{"formula": "Si₅Sn", "sg": "R32", "xc": "DFT-PBEsol", "volumetric mass density [g/cm³]": 4.147, "average nearest-neighbour interatomic distance [angstrom]": 2.618, "unit cell dimension a [angstrom]": 5.942, "c [angstrom]": 10.18, "Si-site bond length averaged over the 12 nearest neighbours [angstrom]": 2.996}
{"formula": "B₂NP", "sg": "P4̄m2", "case": "+0.5% uniaxial strain along [001]", "xc": "DFT-r2SCAN", "mean atomic volume [A^3/atom]": 9}
{"formula": "Cu₂SrSe₂", "sg": "I4/mmm", "xc": "PET-OMAD-S (machine-learned potential)", "bulk modulus K [GPa]": 62}
{"formula": "GaAu", "sg": "P2₁3", "case": "on the lattice of PdGa", "xc": "DFT (LDA)", "remark": "doubtful", "DOS within ~0.2 eV of EF [states/eV per atom]": 0.255}